Computed values

Task: estimate the HISS result for CrPO₅ (space group #85).
Answer: net magnetic moment μ 0.14 Bohr magnetons per atom

Task: estimate the r²SCAN+rVV10 result for the (100) surface of CaMnOS (space group Cmc21) (3.7 Å film) (remark: not the ground state).
Answer: net magnetic moment μ 1.25 Bohr magnetons per atom

Q: What does HSEsol give for a (110) slab of η-Mn₃N₂ (slab thickness = 5.9 Å) (remark: not the ground state)?
A: The net magnetic moment μ is 2.53 Bohr magnetons per atom.

Q: What does HSE give for the (110) surface of Fe2Ir5Ni2 (space group C2/m) (10.6 Å film) (remark: not the ground state)?
A: The net magnetic moment μ is 1.20 Bohr magnetons per atom.

Q: What does BEEF-vdW give for a (100) slab of VTi₂Ge₂ (space group #127) (slab thickness = 9.8 Å)?
A: The net magnetic moment μ is 0.30 Bohr magnetons per atom.

Task: estimate the HSE result for Ru₄VTa₂Sc (space group #123).
Answer: net magnetic moment μ 0.24 Bohr magnetons per atom

Q: What does r²SCAN give for a (100) slab of CrCuSrAs₂ (space group #119) (slab thickness = 8.0 Å)?
A: The net magnetic moment μ is 0.60 Bohr magnetons per atom.

Q: What does r²SCAN-L give for Rh₃Cr (space group #221)?
A: The net magnetic moment μ is 0.37 Bohr magnetons per atom.

Q: What does HSE give for the (010) surface of TiVO4 (space group Imm2) (7.5 Å film)?
A: The net magnetic moment μ is 0.17 Bohr magnetons per atom.

Task: estimate the GGA-PBEsol result for Cu₂Ni₃Co (space group #31).
Answer: net magnetic moment μ 0.51 Bohr magnetons per atom

Q: What does r²SCAN give for a thin film exposing the (0001) face of Rh (around 13 angstroms thick, outermost rhodium swapped out for nickel)?
A: The net magnetic moment μ is 0.55 Bohr magnetons per atom.

Task: estimate the LDA result for the (001) surface of CaCoF4 (space group I41/a) (8.2 Å film).
Answer: net magnetic moment μ 0.50 Bohr magnetons per atom

Q: What does HSE give for a (0001) slab of GaFe₆ (space group #166) (slab thickness = 11.4 Å)?
A: The net magnetic moment μ is 2.46 Bohr magnetons per atom.

Q: What does HSE give for Ni8N (space group Fm-3m)?
A: The net magnetic moment μ is 0.58 Bohr magnetons per atom.

Q: What does PBEsol+U give for a (100) slab of Ni₂TmP₂ (space group #139) (slab thickness = 3.8 Å)?
A: The net magnetic moment μ is 0.20 Bohr magnetons per atom.

Task: estimate the SOGGA result for AgCdAu₆Mn (space group #8).
Answer: net magnetic moment μ 0.47 Bohr magnetons per atom